First-principles data

PBEsol ΔSCF on r2SCAN+rVV10 geometries predicts that a surface Hf atom (bonded to 5 O, and to N of the adsorbate; 0.6 Å below the adsorbate-free surface's top heavy atom; one of 2 alike) beside intact adsorbed Hf(NMe2)4 on bare monoclinic HfO2(001) (coverage 0.95 per nm²) (remark: its lab check passed, but had no case like this; the surface is metastable, as it has a lower form; partly dissociated, with a bond stretched by over 18%; includes a rearrangement of the slab; less sure for a transition metal in a compound) has a Hf 4f7/2 binding energy shift relative to the substrate peak of -0.30 eV.